The (0001) surface of HfNi3 (R-3m) (12.7 Å film) was studied in SevenNet-0 (machine-learned potential), where its surface energy equals 1.80 J/m2.

The (001) surface plane of cubic palladium (Fm3̄m) (3.9 Å film) was studied in PBE (remark: doubtful: it includes the strain energy of another functional's geometry), where its surface energy equals 1.52 J/m2. In experiments on Pd (fcc, Fm-3m), the mean surface energy is 2.1 J/m².

The (001) surface plane of cubic iron (Fm3̄m) (5.1 Å film) was studied in MEAM (force field), where its surface energy equals 2.37 J/m2. Experimentally, Fe (Im-3m) has a mean surface energy of 1.95 J/m² (in ultra high vacuum or helium).

The (11-20) surface of FeSe (P63/mmc) (7.4 Å film) was studied in PBEsol, where its surface energy equals 0.75 J/m2.

The (110) surface plane of tetragonal niobium nitride (I4₁md) (5.1 Å film) was studied in r2SCAN, where its surface energy equals 2.96 J/m2.

Within LDA, the (110) surface of Sc2ZnPb (P4/mmm) (9.8 Å film) (remark: doubtful: it includes the strain energy of another functional's geometry) is found to have a surface energy of 1.21 J/m2.

Within PBE, the (112̄0) surface plane of rhombohedral BrKO₃ (R3m) (9.1 Å film) is found to have a surface energy of 0.12 J/m2.

Within LDA, the (100) surface of Ag2HgSiTe4 (I-42m) (9.3 Å film) is found to have a surface energy of 0.55 J/m2.

The (112̄0) surface plane of hexagonal AsCuNa (P6₃/mmc) (8.1 Å film) was studied in PET-OMat-S (machine-learned potential), where its surface energy equals 0.70 J/m2.

Within LDA, the (001) surface plane of tetragonal lithium gallate (I4₁/amd) (8.5 Å film) (remark: doubtful: it includes the strain energy of another functional's geometry) is found to have a surface energy of 1.38 J/m2.

The (101̄0) surface plane of wurtzite gallium nitride (P6₃mc) (8.3 Å film) was studied in vdW-DF-cx (remark: doubtful: it includes the strain energy of another functional's geometry), where its surface energy equals 1.98 J/m2.

Within MACE-MPA-0 (machine-learned potential), the (100) surface of Mg3ZnO4 (I4/mmm) (8.5 Å film) is found to have a surface energy of 0.73 J/m2.

Within LDA, the (11-20) surface of GaVC2 (P63mc) (4.9 Å film) (remark: doubtful: it includes the strain energy of another functional's geometry) is found to have a surface energy of 2.29 J/m2.

The (001) surface of Ti3O5 (Cmcm) (5.0 Å film) was studied in r2SCAN (remark: doubtful: it includes the strain energy of another functional's geometry), where its surface energy equals 1.07 J/m2.

The (100) surface plane of orthorhombic As₂SnTe₂Ti (Imm2) (5.5 Å film) was studied in PET-OMAD-S (machine-learned potential), where its surface energy equals 0.41 J/m2.

Within EAM (force field), the (111) surface plane of cubic Ag₃Ti (Pm3̄m) (9.4 Å film) is found to have a surface energy of 1.02 J/m2.

The (11-20) surface of InGaN2 (R-3m) (6.3 Å film) was studied in PBE (remark: doubtful: it includes the strain energy of another functional's geometry), where its surface energy equals 1.10 J/m2.

Within PBE, the (101) surface plane of CuAl2-type NiZr₂ (8.2 Å film) is found to have a surface energy of 1.74 J/m2.

The (100) surface plane of tetragonal KNi₂Se₂ (I4/mmm) (7.7 Å film) was studied in WC, where its surface energy equals 0.48 J/m2.

The (112̄0) surface plane of rhombohedral Pb₂STe (R3̄m) (4.4 Å film) was studied in PBE, where its surface energy equals 0.16 J/m2.

The (010) surface plane of orthorhombic FeNiPd (Imm2) (8.8 Å film) was studied in BLYP (remark: doubtful: it includes the strain energy of another functional's geometry), where its surface energy equals 1.62 J/m2.

Within RPBE, the (10-10) surface of CdMn3Te4 (P-3m1) (7.3 Å film) (remark: not the ground state; doubtful: it includes the strain energy of another functional's geometry) is found to have a surface energy of 0.29 J/m2.

Within SevenNet-l3i5 (machine-learned potential), the (100) surface plane of orthorhombic potassium trisulfide (Cmc2₁) (10.7 Å film) is found to have a surface energy of 0.19 J/m2.

The (100) surface of CsSrBr3 (Pnma) (16.8 Å film) was studied in PBEsol, where its surface energy equals 0.22 J/m2.

Within vdW-DF-C09, the (101̄0) surface plane of trigonal AlGa₅N₆ (P31m) (4.8 Å film) (remark: doubtful: it includes the strain energy of another functional's geometry) is found to have a surface energy of 2.22 J/m2.

Within revPBE, the (11-20) surface of AgAl6 (R-3) (3.8 Å film) (remark: doubtful: it includes the strain energy of another functional's geometry) is found to have a surface energy of 0.76 J/m2.

Within PBE+D3(BJ), the (100) surface of Hg2ZnSeTe2 (Imm2) (6.6 Å film) (remark: doubtful: it includes the strain energy of another functional's geometry) is found to have a surface energy of 0.34 J/m2.

Within r2SCAN, the (110) surface of WMoN (P2/m) (4.9 Å film) is found to have a surface energy of 1.84 J/m2.

The (100) surface plane of cuprostibite (dicopper antimonide) (7.9 Å film) was studied in PET-MAD-S 1.6 (machine-learned potential), where its surface energy equals 0.93 J/m2.

Within r2SCAN, the (001) surface of TaAs2 (C2/m) (13.5 Å film) (remark: doubtful: it includes the strain energy of another functional's geometry) is found to have a surface energy of 1.91 J/m2.

Within PBE, the (010) surface plane of orthorhombic Ta₃Ti (Cmmm) (7.0 Å film) is found to have a surface energy of 2.20 J/m2.

The (112̄0) surface plane of trigonal PdPtTe₂ (P3̄m1) (4.2 Å film) was studied in PBE (remark: doubtful: it includes the strain energy of another functional's geometry), where its surface energy equals 0.48 J/m2.